| Crystal | System | Functional | Remark | Result |
|---|---|---|---|---|
| amorphous SiO2 with 4.1 OH per nm², carrying the product of Mo(CO)6 → Mo(CO)5* + CO | reaction Mo(CO)5* + H2 → Mo(CO)5(H2) (which leaves the surface), 1.45 nm² cell | r2SCAN+rVV10 | one patch of a glass that a learned potential made; the slab has a lower form | Bader charge of the reacting O atom at the transition state -1.50 e; Bader charge of the reacting Mo atom at the transition state 1.43 e |
| unpassivated a-Al₂O₃ slab without adsorbates | reaction SiMe3(NMe2) → SiMe3* + NMe2* (SiMe3(NMe2) = (dimethylamino)trimethylsilane), 1.11 nm² cell | r2SCAN+rVV10 | one patch of a glass that a learned potential made | Bader charge of the reacting O atom at the transition state -1.70 e; Bader charge of the reacting Al atom at the transition state 2.56 e; Bader charge of the reacting Si atom at the transition state 2.99 e; Bader charge of the reacting N atom at the transition state -1.51 e |